{"compound": "an O vacancy with added N near the interface of amorphous Al2O3 on amorphous InGaZnO4", "system": "1.5 Å into the amorphous InGaZnO4 from interface 1", "method": "HSE06", "remark": "one site in one model; this method missed its lab check", "Fermi-contact term A_iso for N-14, atom of highest spin density, q = 0 [MHz]": 29.0}
{"compound": "O vacancy with extra NH, near the a-Al₂O₃/a-InGaZn₄O₇ interface", "system": "z = 0.2 Å into amorphous Al₂O₃, with z = 0 at interface 1", "method": "HSE06", "remark": "one site in one model; the passivant doesn't stay bonded at the defect; this method missed its lab check", "Fermi-contact term A_iso for N-14, atom of highest spin density, q = -1 [MHz]": 20.2}
{"compound": "O vacancy with added N near the amorphous HfO₂/amorphous InGaZn₄O₇ interface", "system": "z = 0.2 Å into amorphous HfO₂, with z = 0 at interface 1", "method": "HSE06", "remark": "one site in one model; this method missed its lab check", "Fermi-contact term A_iso for N-14, atom of highest spin density, q = +2 [MHz]": 31.7}
{"compound": "V_O plus 2 N replacing 2 neighboring O, near the a-HfO₂/a-In₂O₃ heterointerface", "system": "z = 2.0 Å into amorphous HfO₂, with z = 0 at interface 1", "method": "HSE06", "remark": "one site in one model; this method missed its lab check", "Fermi-contact term A_iso for N-14, atom of highest spin density, q = +1 [MHz]": 22.6}
{"compound": "O vacancy with added N near the amorphous SiO₂/amorphous InGaZnO₄ interface", "system": "z = 1.3 Å into amorphous InGaZnO₄, with z = 0 at interface 1", "method": "HSE06", "remark": "one site in one model; the passivant doesn't stay bonded at the defect; this method missed its lab check", "Fermi-contact term A_iso for N-14, atom of highest spin density, q = +4 [MHz]": 11.1}
{"compound": "O vacancy with added N near the amorphous Al₂O₃/amorphous In₃GaZn₂O₈ interface", "system": "z = 5.2 Å into amorphous Al₂O₃, with z = 0 at interface 1", "method": "HSE06", "remark": "one site in one model; this method missed its lab check", "Fermi-contact term A_iso for N-14, atom of highest spin density, q = 0 [MHz]": 24.5}
{"compound": "O vacancy with added N near the amorphous HfO₂/amorphous In₃GaZn₂O₈ interface", "system": "z = 0.5 Å into amorphous In₃GaZn₂O₈, with z = 0 at interface 2", "method": "HSE06", "remark": "one site in one model; this method missed its lab check", "Fermi-contact term A_iso for N-14, atom of highest spin density, q = +3 [MHz]": 17.4}
{"compound": "an O vacancy with added N near the interface of amorphous Al2O3 on bixbyite In2O3(001)", "system": "5.2 Å into the amorphous Al2O3 from interface 1", "method": "HSE06", "remark": "one site in one model; this method missed its lab check", "Fermi-contact term A_iso for N-14, atom of highest spin density, q = 0 [MHz]": 22.6}